First-principles data

With DFT-r2SCAN, we obtain for Ga2 La1 Y2 (Fmmm) a DOS near EF (about ±0.4 eV) of 0.857 states/eV per atom.

Calculations on the point defect Pᵢ (q = 0) in As2 B1 In2 P1 (Imm2) (relative to the pure elements, supercell of 30 atoms) with DFT-r2SCAN yield an energy of formation of -1.07 eV.

Calculations on the point defect Se_O (next to 1 Al and 1 Si) in Al3 Ca3 O14 Sb1 Si2 (P321) (1 out of 42) with DFT-HSE06 yield a computed largest gap near EF of 4.581 eV and a computed electronic gap between occupied and empty levels of 4.581 eV.

With MACE-MPA-0 (machine-learned potential), we obtain for Ni3 Zn2 Zr1 (P3̄m1) a Hill shear modulus of 22.30 GPa, a Young's modulus E in the Hill approximation of 63.42 GPa, an elastic constant C11 of 207.2 GPa, an elastic constant C12 of 106.5 GPa, an elastic constant C13 of 93.83 GPa and an elastic constant C33 of 212.4 GPa.

With DFT-r2SCAN, we obtain for Br1 S6 Sc6 Te5 (C2/m) (short dopant–dopant distance) a DOS near EF (about ±0.4 eV) of 0.245 states/eV per atom and an energy of the pair relative to the two isolated defects of -1.159 eV.

Calculations on the point defect Ge_N in Al1 N1 (1 out of 24) with DFT-r2SCAN yield a total spin moment ms of the cell of 1 μB and a largest atomic spin magnetic moment of 0.177 μB.

Calculations on the (101̄1) Li6 O6 U1 surface (R3̄m) (5.2-Å-thick slab) with DFT-PBEsol yield a computed Eg of 2.21 eV.

With DFT-HSE06, we obtain for the point defect As_S (next to 1 Th) in Ba1 Cs2 S4 Th1 (P2/m) (6.25% As substitution) a computed electronic gap between occupied and empty levels of 1.245 eV, a total spin moment ms of the cell of 1 μB and a largest atomic spin magnetic moment of 0.596 μB.

Calculations on the (101̄1) O6 Os2 Sr1 surface (P3̄1m) (6.8-Å-thick slab) with DFT-r2SCAN yield an ionization energy of 4.13 eV.

Calculations on the point defect Se_O (site 8 of 8) in ordered Mg₀.₂₅Zn₀.₇₅WO₄ (P2) (1 out of 32) with DFT-HSE06 yield a substitution energy E_sub of 4.54 eV.

With DFT-r2SCAN, we obtain for the point defect Zn_Mg in Mg1 Ni1 Sc2 (P4/mmm) (1 out of 8) a unit cell dimension a of 3.220 Å, a c-axis length of 7.385 Å, a mean distance between the dopant and its 12 nearest neighbours of 3.141 Å and a per-atom volume change ΔV/V0 of -2.936 %.

With rVV10, we obtain for a sheet of Mo1 Te2 (P6̄m2) (1-layer) a directional harmonic mean hole mass ⟨1/mh*⟩⁻¹ of 0.702 m_0.

Calculations on a sheet of Ga5 In1 Se5 Te1 (Cm) (1-layer) with PBEsol+D3 (remark: doubtful) yield a conduction band minimum below the vacuum level of 3.79 eV.

Calculations on the (100) Br3 K1 Sn1 surface (Cmcm) (4.3-Å-thick slab) with DFT-r2SCAN yield a computed Eg of 2.77 eV.

With vdW-DF3-opt2, we obtain for Pb substituting for Ca in BaCaS2 (P63/mmc) (1 in 8) a substitution energy E_sub of 3.39 eV.

With HISS+SOC, we obtain for Cu3AlIn2Se6 (C2) a computed Eg of 1.36 eV.